melt-quenched amorphous InGaZnO₄ (quench rate 270 K/ps), Zn atom (bonded to 4 O; 3.56 Å from the defect) at an O vacancy (charge +2; the missing O was bonded to 1 In, 1 Ga and 1 Zn; nearest metals In at 2.6 Å, Zn at 2.7 Å, Zn at 2.8 Å, Ga at 2.9 Å and In at 3.1 Å) by LAK on r2SCAN geometries (remark: such values missed their lab check; a learned potential made the glass; includes a lasting rearrangement of the glass) → ⁶⁷Zn quadrupolar coupling constant C_Q -20.0 MHz
gaseous GaI, name: gallium monoiodide by B2GP-PLYP-D3(BJ)//ωB97X-D3(BJ) (remark: not checked against measurements) → adiabatic EA 0.45 eV
a shorted capacitor of wurtzite AlN (0001) between Zr(0001) electrodes, 8 cation planes thick, hcp Zr strained to fit the film, single domain by RPBE on r2SCAN+rVV10 geometries (remark: not checked against measurements; an electrode reconstructed; an interface reacted) → internal electric field along the film normal (positive along the polarization) 2.6 MV/cm
a-SiO₂ (low density) containing one interstitial Cu atom, charge 0, mean over cells by r²SCAN (remark: not checked against measurements; the glass is a bond-switching model) → diffusion barrier for 10 Å of travel starting at the global-minimum site 0.50 eV
the reaction CH3CHC(CH)CHCHCH* → CHCHCHCCH* + CH3CH* on Si-terminated CoSi2(111) by optB88-vdW//rev-vdW-DF2 (remark: the same calculation in rev-vdW-DF2 missed its lab check) → ETS − EIS, with the adsorbed reactant as initial state 1.00 eV
OH-terminated SiO₂(101) (α-cristobalite, single silanols, 4.9 OH nm⁻²), etch step (*O)3Zr(OH) + HF(g) → (*O)3ZrF + H2O(g) (HF replacing OH; Zr in place of the reacting Si atom), 1.63 nm² cell by HSE06-D3(BJ)//r2SCAN+rVV10 with a CCSD(T) cluster correction (remark: not checked against measurements; a lower adsorbed state, with the proton already passed, may exist) → pre-reaction adsorption energy (negative = favorable) -0.61 eV
the reaction NH2N* → NH2* + N* on Mo(111) by rev-vdW-DF2 (remark: not checked against measurements) → reaction energy relative to isolated adsorbed species, without coadsorbate interactions -2.02 eV
Cu2/H-Si(110), with one H on every top Si atom, lowest form found, unreacted with the surface by rev-vdW-DF2 (remark: the same calculation in r2SCAN+rVV10 missed its lab check; rests on an intact structure that is metastable against reacting with the surface) → energy gain per atom on clustering of isolated adatoms (positive if clustering is favorable) 0.43 eV, reaction energy for cluster(N) → cluster(N−1) + isolated adatom, all adsorbed 0.85 eV, energy per atom above the bulk-metal reference 1.83 eV, per-atom atomization energy of the supported cluster, to free atoms and the bare surface 1.77 eV
clean ruthenium (0001) surface, reaction Ru(EtCp)2 → C14H17Ru* + H* (by C-H scission; Ru(EtCp)2 = bis(ethylcyclopentadienyl)ruthenium) at a full inhibitor layer of diethyl disulfide (bound by Et2S2 → 2 C2H5S*; 2.5 per nm²), 1.57 nm² cell by rev-vdW-DF2//r2SCAN+rVV10 (remark: not checked against measurements; the inhibitors move aside, over an unknown barrier) → energy change of reaction from isolated reactants to adsorbed products 0.11 eV
gaseous (SiF3)2O, name: hexafluorodisiloxane by r2SCAN-D4//ωB97X-D3(BJ) (remark: this method's mean absolute error is over its lab check's limit) → vertical IE 13.45 eV
wurtzite GaN alloyed with B at 16.7% of the cation sites, (0001) film at +1% biaxial strain, one quasi-random Ga40B8N48 cell, uniform polarization reversal through the layered hexagonal structure by DFT-LDA (remark: the same calculation in r2SCAN+rVV10 missed its lab check; real films switch at far lower fields) → theoretical intrinsic coercivity from the steepest slope of the polarization-reversal path, forward 39.1 MV/cm, homogeneous-switching coercive field from the path's steepest slope, backward 37.8 MV/cm
amorphous indium zinc oxide with an atomic In:Zn ratio of 1:3, In atom (neighbours O at 2.04, 2.07, 2.08 and 2.10 Å; nearest metal Zn at 3.10 Å; 2.45 Å from the defect) at an O vacancy (charge +1; the missing O was bonded to 2 In and 2 Zn; nearest metals Zn at 1.8 Å, Zn at 2.3 Å, In at 2.4 Å, In at 2.6 Å and Zn at 2.8 Å) by LAK on r2SCAN geometries (remark: not checked against measurements; a learned potential made the glass; it may ionize in a larger cell; the isotropic part lacks core polarization; this form is never the stable one in HSE06) → ¹¹⁵In hyperfine tensor average (Axx + Ayy + Azz)/3 114 MHz, smallest-magnitude principal value of the ¹¹⁵In hyperfine tensor 110 MHz, ¹¹⁵In hyperfine coupling tensor principal component (intermediate in magnitude) 111 MHz, ¹¹⁵In A-tensor principal value (largest by absolute value) 122 MHz
the reactant complex of the gas-phase reaction MoCp2 + HOSiH2OSiH2OH → MoH(OSiH2OSiH2OH)Cp2, triplet; second reactant: a molecular model of a pair of neighbouring silanols; surface modeled: silica by ωB97M-V//ωB97X-D3(BJ) (remark: not checked against measurements) → relative enthalpy at 298 K (vs. separated reactants) -46.1 kJ mol⁻¹
Al2O3 on Al0.25Ga0.75N(0001), Al atom (bonded to 5 O at 1.83 to 1.91 Å; 4.2 Å into the amorphous Al2O3 from the interface at the Ga face (0001) of Al0.25Ga0.75N) in a stack by PBEsol ΔSCF on HSE06 geometries (remark: atoms' shifts narrowly missed their lab check; one small model of the interface; the glass has partly ordered; the frozen core made Al's shifts 12% off in test molecules; includes this model's interface dipole) → Al 2p core-electron binding energy shift (ΔCEBE), with the Al₀.₂₅Ga₀.₇₅N interior average set to zero 0.95 eV, aluminum 2p binding energy shift excluding final-state effects, measured from the average line inside the Al₀.₂₅Ga₀.₇₅N 0.26 eV, ΔBE(Al 2p) from final-state screening (vs. Al₀.₂₅Ga₀.₇₅N interior average) 0.69 eV
ScRuSi [P-62m], r2SCAN structure by HSE06 + Boltzmann transport with a constant mean free path (remark: the same calculation in r2SCAN missed its lab check; the mean Hall coefficient's sign depends on the scattering that is assumed; so anisotropic that a polycrystal's value can lie far from the mean; numerically unsure, as it hardly conducts in one direction) → 295 K ordinary Hall coeff. (low field, B along a, − for electrons, + for holes) -0.269 ×10⁻¹⁰ m³/C, ordinary weak-field Hall coefficient at 295 K with the field along the c axis (negative for electron-like carriers) 27.0 ×10⁻¹⁰ m³/C, direction-averaged initial slope dρ_H/dB of the ordinary Hall resistivity at 295 K (negative if electron-like) 8.83 ×10⁻¹⁰ m³/C
hexagonal vanadium disilicide [P6₂22], O atoms randomly occupying interstitial sites, 3.2 per 100 lattice sites by r2SCAN on PBEsol geometries (remark: the interstitials may not be on their most stable site) → density of states at the Fermi level 0.52 states/(eV atom)
bare Ag(100), 1.33 nm² cell by rev-vdW-DF2//r2SCAN+rVV10 → E_vac − EF 4.53 eV
conversion of Ta(NH₃)F₂* to Ta(NH₂)(HF)F* on N-terminated ε-TaN(101̄1) by RPBE//rev-vdW-DF2 (remark: only an estimate, as no saddle converged; further bonds break past the saddle) → ETS − EIS, with the adsorbed reactant as initial state 2.29 eV
amorphous HfO₂ film on amorphous In₃GaZn₂O₈, Ga atom (bonded to 4 O at 1.79 to 1.95 Å; 6.1 Å from the defect's centre; 1.1 Å into the amorphous In3GaZn2O8 from the interface) at an O vacancy with added H (charge +3; 0.3 Å into the amorphous HfO2 from the interface) in a stack by PBEsol ΔSCF on HSE06 geometries (remark: atoms' shifts narrowly missed their lab check; one small model of the interface; includes a wider rearrangement of the stack; atoms move off their sites; the passivant doesn't stay bonded at the defect) → Ga 2p chemical shift from the average binding energy in the bulk-like region of the amorphous In₃GaZn₂O₈ in the absence of the defect 0.46 eV, Ga 2p ΔBE (initial-state part, ref. mean BE inside a-In₃GaZn₂O₈ without the defect) 0.54 eV, total minus initial-state Ga 2p BE shift, both measured from the mean line inside the amorphous In₃GaZn₂O₈ with the defect absent -0.08 eV
perovskite compound TbScO₃, stress-free, space group Pnma, pseudocubic axes a ≤ b ≤ c, single domain at 0 K and fixed strain by DFT-LDA (remark: not checked against measurements) → relative permittivity εr in the a direction from the D–E chord between ±1 MV/cm 27.0, induced dipole moment per unit volume along a at 1 MV/cm 2.31 μC cm⁻², energy storage density (ESD) for a field of 1 MV/cm parallel to a 1.15 J/cm³
β-trisilicon tetranitride, Tiᵢ center, charge +2, spin 1, about S6 symmetry, nucleus: Si with 4 N at 1.70 to 1.77 Å, 2.84 Å from the atom with the most spin, mean of 6 alike by HSE (remark: the isotropic part lacks core polarization) → A_iso(²⁹Si) -1.02 MHz, anisotropic HF interaction constant b for ²⁹Si (defined by A∥ = a + 2b) -0.61 MHz
O vacancy with two H inside, in amorphous GaZnO (cation ratio Ga:Zn = 5:1), mean over sites by HSE (remark: a learned potential made the glass; not checked against measurements) → lowest Em for one H jump from metal to metal, charge 0 0.90 eV, lowest single-step barrier from two metal-bound H atoms to one metal-bound H and a hydroxyl in charge state 0 1.47 eV, min. single-hop barrier (2 metal-bound H → H₂, charge 0) 1.48 eV
electron-induced dipolar dissociation of gaseous PCl₅ into Cl⁻ and PCl₄⁺ by r2SCAN-D4//ωB97X-D3(BJ) (remark: not checked against measurements) → Eth (thermochemical, 0 K) 5.70 eV
wurtzite AlN alloyed with Cr at 50% of the cation sites, stress-free, one quasi-random Al24Cr24N48 cell, uniform polarization reversal through the layered hexagonal structure by GGA-PBEsol (remark: not checked against measurements; an electronic state is unsure; a structure has almost no gap, so the k-mesh may be too coarse) → reaction energy of polarization switching, E_final − E_initial, without dopant rearrangement -2.6 meV per formula unit